Sr2GaIrO6 (C2/m, #12) by DFT-r2SCAN -> ΔEf -2.1 eV atom⁻¹
Y2FeCrO6 (P2_1/c, #14) by DFT-r2SCAN -> ΔEf -3.0 eV atom⁻¹
hafnium tritelluride (P2_1/m, #11) by vdW-DF3-opt2 -> ΔEf -0.6 eV atom⁻¹
CsSbS2 (P2_1/c, #14) by DFT-r2SCAN -> ΔEf -0.9 eV atom⁻¹
TiV3O4 (Pm-3m, #221), no spin by DFT-r2SCAN -> ΔEf -1.9 eV atom⁻¹
Ca2CoTaO6 (P2_1/c, #14) by r2SCAN+U -> ΔEf -2.9 eV atom⁻¹
corundum-type divanadium trioxide (R-3c, #167) by r2SCAN+rVV10 -> ΔEf -2.7 eV atom⁻¹; vs experiment: formation enthalpy -296 kcal/mol (298 K)
magnesium diarsenate (C2, #5) by r2SCAN+U -> ΔEf -2.1 eV atom⁻¹
V4SiSe4S4 (F-43m, #216), no spin by r2SCAN+rVV10 -> ΔEf -0.9 eV atom⁻¹
GaAl2P3 (Cc, #9) by r2SCAN+rVV10 -> ΔEf -0.7 eV atom⁻¹
Zr8CO3 (C2/m, #12) by DFT-PBEsol -> ΔEf -1.6 eV atom⁻¹
C15 CaIr2 (Fd-3m) by DFT-r2SCAN -> ΔEf -0.5 eV atom⁻¹